## strontium titanate in R3c, rhombohedral
evGW0@r²SCAN results
calculated lowest direct bandgap: 4.075 eV
experimental value: SrTiO3 (cubic perovskite, Pm-3m): smallest direct gap 3.75 eV (Γ-Γ)

## La2YGe in P4/mmm, tetragonal
r²SCAN+SOC results
enthalpy of formation: -0.41 eV atom⁻¹

## C2INO in P-1, triclinic
DFT (LDA) results
remark: without LO-TO splitting
highest-frequency Γ mode without LO–TO splitting: 2249 cm⁻¹

## MnAl3 in Pm-3m, cubic, at 12 GPa
HISS results
remark: doubtful; without LO-TO splitting
highest-frequency Γ mode without LO–TO splitting: 381 cm⁻¹

## In2HfN2 in R-3m, rhombohedral
BEEF-vdW results
effective mass of electrons: 0.67 m_0

## Sr4RuN4 in C2/c, monoclinic
MS0 results
DOS within ~0.4 eV of E_F: 0.371 states/eV per atom

## Cu2CdSnSe3Te in Cm
DFT-PBEsol results
mean atomic volume: 25.3 A^3/atom

## Pb5S2Se3 in R3m
DFT-PBEsol results
mean atomic volume: 35.0 A^3/atom

## methane in I-43m, cubic, at 2 GPa
HSE06+D3 results
remark: doubtful: two programs disagree under rVV10
mean atomic volume: 7.3 A^3/atom

## Li2MgGeSe4 in I-4, tetragonal
PET-OMat-S+D3(BJ) (machine-learned potential) results
bulk elastic modulus: 37 GPa

## InAlGa2P4 in Pmm2, orthorhombic
DFT (LDA) results
calculated band gap: 1.30 eV

## Pb6SSe5 in C2/m, monoclinic, +1% biaxial strain in the (100) plane, other dimensions held
DFT-PBEsol results
remark: without LO-TO splitting
highest-frequency Γ mode without LO–TO splitting: 162 cm⁻¹

## ScMn2Si2 in I4/mmm, tetragonal, on the lattice of DyMn2Si2
DFT-PBEsol results
min. optical phonon freq. at Γ (imag. as negative): 160.8 cm⁻¹

## Mg2BiAsP2 in P1, triclinic
SCAN+rVV10 results
enthalpy of formation: -0.29 eV atom⁻¹

## Pt2ZnGa2 in P-3m1, trigonal
DFT-PBEsol results
room-temperature resistivity: 10.7 μΩ cm

## CdHg2ZnTe2S2 in Cm, monoclinic
MS2 results
remark: doubtful: it includes the strain energy of another functional's geometry
ΔH_mix relative to CdHg2ZnTe4 (Cm) and CdHg2ZnS4 (Cm): 48.94 meV per atom